Calculated properties

Si(100)-(2×1):H with one H bonded to each Si of every dimer, gain peak (mostly the antisymmetric C-H stretch of CH3 bonded to C; the lower in wavenumber of 2 such) in the infrared difference spectrum (after less before, reacting groups only, field normal to the surface, 20 cm-1 line width) of the step Si-H* + Ir(acac)3 → Si-Ir(acac)2* + Hacac, simulation cell of 1.2 nm²
functional: r²SCAN+rVV10
remark: the product may have lower forms
ω_harm: 3090 1/cm

BN (F-43m), S on N's site next to Si on B's site, charge 0
functional: r2SCAN
remark: such values missed their lab check
defect-induced change in the 1s binding energy of one nitrogen atom 1.8 Å from the center of the defect (initial-state model, relative to the perfect crystal): -2.46 eV
initial-state N 1s core-level binding-energy shift relative to the perfect crystal, averaged over 2 atoms 2.0 Å from the defect center: -0.06 eV
initial-state N 1s core-level binding-energy shift relative to the perfect crystal, averaged over 2 atoms 2.9 Å from the defect center: 0.37 eV
initial-state N 1s core-level binding-energy shift relative to the perfect crystal, averaged over 2 atoms 3.5 Å from the defect center: -0.28 eV
defect-induced change in the 1s binding energy of one nitrogen atom 4.1 Å from the center of the defect (initial-state model, relative to the perfect crystal): -0.36 eV

β-PbF2(111), reaction Pb* + 2 F* + 2 Al(CH3)3(g) → Pb vacancy + Pb(CH3)2(g) + 2 AlF(CH3)2(g) at a top Pb atom (originally bonded to 7 F), 1.35 nm² cell
functional: r²SCAN+rVV10
remark: this method missed its lab check on which materials etch; may include a rearrangement of the surface; the vacancy's form may be peculiar to r2SCAN+rVV10
energy of the overall reaction per atom removed: 1.61 eV

luzonite Ga3AlAs4 (P-43m), Ta on Ga's site, an ordered alloy
functional: r2SCAN
nearest-neighbor Ta-As distance (charge state +1): 2.52 Å
Ta displacement from the ideal lattice site, charge state +1: 0.02 Å
nearest-neighbor Ta-As distance (charge state 0): 2.54 Å
Ta displacement from the ideal lattice site, charge state 0: 0.01 Å